Computed values

crystal & case & method & remark & reverse activation barrier from the separately adsorbed products [eV] \\
\hline
AlH(CH$_{3}$)$_{2}$* → AlH(CH$_{3}$)* + CH$_{3}$* on the Al/Ni-terminated NiAl(110) surface with 12.8 preadsorbed Al atoms/nm² & 0.94 nm² of surface per periodic cell & RPBE//rev-vdW-DF2 & an adsorbed state may be short-lived; the surface itself rearranges & 0.40 \\